Simulation summary

amorphous mixed oxide of indium, gallium and zinc in the atomic proportions 1:2:1, O atom (bonded to 1 In, 1 Ga and 1 Zn; 3.32 Å from the defect) at interstitial H (charge -1; as H on metal; nearest metals In at 1.8 Å, In at 2.6 Å, In at 3.2 Å, In at 3.4 Å and Ga at 3.4 Å)
functional: r²SCAN
remark: not checked against measurements; a learned potential made the glass; usually not the lowest form at this charge; without the cell's charged background, about 0.2 eV higher per unit of positive charge; with the core hole its sign may differ
initial-state chemical shift of the O 1s binding energy from its mean in the defect-free film: -0.02 eV
O 1s binding energy shift in the initial-state approximation, relative to the same atom without the defect: -0.01 eV

InGaZnO₄ quenched into the amorphous state at 270 K ps⁻¹, O atom (neighbours Ga at 1.84 Å (which has 4 O), Zn at 2.00 Å (4 O), In at 2.11 Å (5 O)), defect-free, quenched sample 1
functional: r²SCAN
remark: not checked against measurements; a learned potential made the glass
initial-state chemical shift of the O 1s binding energy from its mean in the defect-free film: -0.40 eV